First-principles data

| crystal | symmetry | system | method | remark | net spin within the atom's Voronoi cell [electrons] |
|---|---|---|---|---|---|
| HfO2 | Pca21 | C on O's site next to Mg on Hf's site, charge +1, spin 1/2, on the O site with 3 Hf at a mean 2.10 Å, about C1 symmetry, nucleus: C with 2 O at 1.39 to 1.41 Å, 1 Mg at 2.22 Å and 1 Hf at 2.26 Å, part of the defect and with the most spin | r2SCAN on HSE06 geometries | the electron may be partly the host's own | 0.573 |